With r2SCAN on r2SCAN+rVV10 geometries, we obtain for a surface Pd atom (bonded to 9 Pd, and to C of the adsorbate; 0.1 Å above the adsorbate-free surface's top heavy atom; one of 2 alike) beside intact adsorbed aniline on bare Pd(111) slab (adsorbate coverage of 0.95 per nm²) a net Bader charge of the palladium atom in the ground state of 0.05 e and a Bader atomic charge q(Pd) in the core-hole final state, hole charge counted of 0.23 e.